DFT results

Mn2(CO3)(SeO3) [R3] by r2SCAN+U → volume per atom 11.5 Å3/atom
orthorhombic CsNaMnI4 [I222] by r2SCAN+U+rVV10 → volume per atom 44.6 Å3/atom
ScTi2Al7 [Cmmm] by DFT-r2SCAN → volume per atom 16.2 Å3/atom
LiPt2Sn [Fm-3m] by DFT-r2SCAN → volume per atom 15.6 Å3/atom
hexagonal Co3InGe2 [P6/mmm] by DFT-r2SCAN → volume per atom 14.3 Å3/atom
pseudobrookite-type CoTi2O5 by r2SCAN+rVV10 → volume per atom 11.3 Å3/atom
Na2AlCrO4 [Pmc21] by DFT-PBE → volume per atom 10.2 Å3/atom
monoclinic Sr3LaP3 [C2] by DFT-r2SCAN → volume per atom 28.0 Å3/atom
cubic Li2LaMg [Fm-3m] by DFT-r2SCAN → volume per atom 25.3 Å3/atom
monoclinic (Se5S3)(Br2)2 [Cm] by r2SCAN+D4 → volume per atom 32.7 Å3/atom
monoclinic Li2Ti2O5 [P2/m] by DFT (LDA) → volume per atom 9.3 Å3/atom
rhombohedral KBiTc2O6 [R3] by HSE06+D3 → volume per atom 12.2 Å3/atom